DFT results

bare In0.5Ga0.5As(110), etch step *InF2 + HF(g) → *InF2-F + H (on 1 As), where F is shared with Ga (HF splitting its H-F bond; once the site has reacted with 2 HF), 1.46 nm² cell / r2SCAN+rVV10 (remark: the alloy is an ordered stand-in) / bond distance of the new In–F bond in the final state 2.35 Å